[r²SCAN+rVV10] isolated Zn adatom on Ni(111) at an A step (square microfacet) (remark: this method missed its lab check on barriers): hopping activation energy on the upper side of the step, on the terrace = 0.056 eV, step-edge diffusion barrier (hopping along the step's foot) = 0.317 eV, step-edge crossing barrier for a downward hop, referenced to the adatom at the upper edge = 0.287 eV, Ehrlich–Schwoebel barrier for hopping (step-descent saddle energy minus terrace saddle energy) = 0.288 eV, descent saddle-point energy for the exchange mechanism, relative to the upper-edge adsorption site = 0.601 eV, excess energy of the exchange-descent transition state over the terrace-diffusion transition state = 0.601 eV
[hybrid DFT (HSE06)] an In vacancy near the interface of Al2O3 on As-terminated In0.5Ga0.5As(001), 8.4 Å into the In0.5Ga0.5As from interface 2, the lower As-terminated (001) face of In0.5Ga0.5As against Al2O3, at a site bonded to 4 As (remark: one site in one model; a metastable level; the defect moves or rebonds away from this site; this method missed its lab check; includes rebonding): defect level above the In0.5Ga0.5As VBM for a change of charge from +2 to +3 with atoms frozen in the initial-state geometry = -0.18 eV, lattice relaxation energy following the vertical +2 → +3 transition = 0.52 eV, ΔQ between the relaxed geometries of charge states +3 and +2 = 30.7 amu^½ Å
[binary-encounter-Bethe (BEB) theory on G0W0 levels//ωB97X-D3(BJ)] gaseous SiCl2(NMe2), name: dichloro(dimethylamido)silicon (remark: this method missed its lab check): peak value of the total electron ionisation cross-section Q_ion = 18.3 Å²
[r²SCAN on HSE06 geometries] monoclinic HfO2, nitrogen at the oxygen position paired with yttrium at the hafnium position (N_O–Y_Hf), charge +3, spin 1/2, on the O site with 3 Hf at a mean 2.08 Å, about C1 symmetry, nucleus: Hf with 7 O at 2.03 to 2.31 Å, 3.08 Å from the atom with the most spin (remark: the isotropic part lacks core polarization): ¹⁷⁷Hf Fermi contact hyperfine interaction = 22.7 MHz, axial part (A∥ − A_iso)/2 of the ¹⁷⁷Hf hyperfine tensor = 1.97 MHz
[PBEsol ΔSCF on r²SCAN+rVV10 geometries] bare Cu(111), surface Cu atom (bonded to 9 Cu, and to F of the adsorbate; 0.1 Å above the adsorbate-free surface's top heavy atom; one of 2 alike) beside intact adsorbed GaF3, coverage 1.14 per nm² (remark: its lab check passed, but had no case like this): binding energy of the Cu 2p3/2 photoemission line (zero at the Fermi level, calibrated using one measured line) = 932.35 eV, Cu 2p3/2 chemical shift referenced to the substrate's own Cu 2p3/2 line = -0.46 eV
[r²SCAN on HSE06 geometries] rutile GeO2 (P42/mnm), Al on Ge's site next to a vacancy of O, charge 0, spin 1/2, about C2v symmetry, nucleus: Ge with 6 O at 1.86 to 1.93 Å, 3.41 Å from the atom with the most spin (remark: this charge is never the stable one): ⁷³Ge quadrupolar coupling constant = 12.7 MHz, Voronoi spin population of the atom = 0.021 electrons
[PBEsol on HSE06 geometries] m-ZrO2, chlorine at the oxygen position paired with nitrogen at the oxygen position (Cl_O–N_O), charge +1, spin 1/2, on the O site with 3 Zr at a mean 2.09 Å and the O site with 3 Zr at a mean 2.09 Å, about C1 symmetry, nucleus: Zr with 6 O at 2.06 to 2.30 Å and 1 N at 2.16 Å, 2.16 Å from the atom with the most spin (remark: this charge is never the stable one; the isotropic part lacks core polarization): b(⁹¹Zr) (axial hf coupling, A∥ = a + 2b) = -1.71 MHz
[RPBE + harmonic transition-state theory on rescaled r²SCAN geometries and vibrations] Au (No. 225), F_i migration (remark: not checked against measurements; most of the impurity would be trapped at vacancies, so a measured diffusivity would be lower): log₁₀ D (D in m²/s) at 100 °C = -11.3, log₁₀ D (D in m²/s) at 400 °C = -9.2, log₁₀ D (D in m²/s) at 800 °C = -8.2, activation energy for diffusion from the Arrhenius slope at 400 °C = 0.35 eV, log10 of the diffusion pre-exponential factor D0 (m²/s) at 400 °C = -6.6
[r²SCAN+rVV10] amorphous SiO2 slab with an areal density of 4.1 OH per nm², etch step (*O)2SiF2 + HF(g) + NH3(g) → (*O)SiF3 + *OH + NH3(g) (HF breaking the Si-O back bond, with NH3 as the proton's relay; once the site has reacted with 1 HF), at a site where one Si atom starts bonded to F at 1.57, F at 1.57, O at 1.61, O at 1.61 Å, 1.45 nm² cell (remark: this method missed its lab check on barriers; a better way to the gas may need less; one patch of a glass that a learned potential made; one site of one small amorphous model; the surface is metastable, as it has a lower form): overall barrier including desorption (largest rise from any state to a later one) = 1.27 eV
[DFT (r2SCAN)] TiO2 (No. 136), rutile-type structure, in tension along [001], other stresses relaxed (remark: past the first instability in r2SCAN): length of the most stretched Ti–O bond at 30% tensile strain = 2.256 Å, length of the most stretched Ti–O bond at 32.5% tensile strain = 2.287 Å, length of the most stretched Ti–O bond at 35% tensile strain = 2.318 Å, length of the most stretched Ti–O bond at 37.5% tensile strain = 2.350 Å, length of the most stretched Ti–O bond at 40% tensile strain = 2.382 Å, length of the most stretched Ti–O bond at 42.5% tensile strain = 2.415 Å
[DD-PBE0 on HSE06 geometries] α-Al2O3 (R-3c), C on Al's site next to Ga on Al's site, charge +3, spin 1, about C1 symmetry, nucleus: O with 4 Al at 1.87 to 2.07 Å, 2.44 Å from the atom with the most spin (remark: the sign means little, as η is near 1): quadrupolar coupling constant χ of oxygen-17 = 0.90 MHz
[RPBE on r²SCAN geometries] RuTi (No. 221), chromium at the titanium position (Cr_Ti), rich limits set by the pure elements or spontaneous vacancies, ignoring other compounds (remark: not checked against measurements): solution energy of Cr under Ru-rich conditions, relative to bulk Cr = 0.43 eV, solution energy of Cr under Ti-rich conditions, relative to bulk Cr = 1.92 eV
[DFT (r2SCAN)] Si (No. 227), Au interstitial at the interstitial-type Frank partial dislocation, Burgers vector 1/3⟨111⟩, line along ⟨110⟩, fault plane (111), core structure: 5/7 ring, with every atom fourfold, one defect per 15.4 Å of line (remark: not checked against measurements): charge transition level ε(+1/0) at the dislocation core, relative to the bulk VBM = 0.34 eV, (+1/0) transition level above the bulk valence band maximum for the defect in bulk material = 0.68 eV, (0/-1) transition level above the bulk valence band maximum for the defect in bulk material = 0.70 eV
[DFT (PBEsol)] diffusion of the pair of substitutional Cl and a vacancy on N sites along the Σ7 (21-30) twin boundary in WC-type TaN (remark: not checked against measurements; not relaxed in its magnetic state): lowest-direction migration energy relative to bulk = -0.03 eV, migration barrier in the easiest direction minus the bulk's, plus the segregation energy = -5.22 eV
[DD-PBE0 on HSE06 geometries] wurtzite GaN (P63mc), Mn on Ga's site next to a vacancy of Ga, charge +1, spin 2, about C1 symmetry, nucleus: Ga with 4 N at 1.93 to 1.94 Å, 4.53 Å from the atom with the most spin (remark: a state with opposed spins is lower; the ground state is unsure): e²qQ/h for ⁶⁹Ga = 8.22 MHz, Voronoi spin population of the atom = -0.002 electrons
[r²SCAN ΔSCF] amorphous Ta2O5 sandwiched between TiN(001) electrodes with 5.2 additional O atoms/nm², added O atom (bonded to 2 Ti at 1.82 to 1.95 Å and 1 Ta at 2.18 Å; 1.8 Å into the amorphous Ta2O5 from the electrode's outer plane) at interstitial O (1.8 Å into the amorphous Ta2O5 from the electrode's outer plane) in a stack (remark: atoms' shifts narrowly missed their lab check; one small model of the interface; includes a wider rearrangement of the stack; the shift's zero is unsure by a few tenths of an eV): O 1s XPS peak shift toward higher binding energy relative to the mean line of defect-free a-Ta2O5 at 3–5.5 Å from the metal = -0.53 eV